Calculated properties

compound	symmetry	system	theory	volume [Å³/atom]
AgCl2	#12	-	r2SCAN+rVV10	24
Hf3Te2	#139	-	vdW-DF-cx	24
Cu2BeSiTe4	#82	-	r2SCAN+rVV10	25
Pb16O15S	P1	no spin	HSE06+D3	20